Computed values

When α-magnesium dihydride (0 0 1) (P42/mnm, No. 136) (6.0 Å film) is calculated with GGA-PBE, the ionization potential is 5.66 eV.
When Al5GaN6 (10-10) (P31m, No. 157) (9.4 Å film) is calculated with PBE0@PBE, the computed smallest direct gap is 4.742 eV.
When the (100) surface of orthorhombic ZnGeN2 (Pna21) (5.5 Å film) is calculated with HSE06@PBE, the ionization potential is 6.64 eV.
We ran optB88-vdW on a sheet of HfTe2 (P-3m1) (4 layers) and found that its work function is 4.99 eV.
We ran PBE+D3(BJ) on MgPbO2 (P4mm) and found that its computed band gap is 1.66 eV.
When Ba incorporated on the K sublattice (site 1 of 2) in AuKC2N2 (R-3, No. 148) (1 in 6) is calculated with GGA-PBEsol (remark: doubtful: the moment doesn't fit the electron count, so bands are partly filled on this k-mesh), the net spin moment of the cell is 0.548 μB and the largest spin moment on one atom is 0.033 μB.
We ran PBE0@PBE on an ultrathin sheet of Ga2AlIn3S3Se3 (remark: doubtful) and found that its ionization potential is 6.61 eV.
We ran HSE on the (111) surface of antifluorite Li2Se (Fm-3m) (13.7 Å film) and found that its ionization potential is 5.18 eV.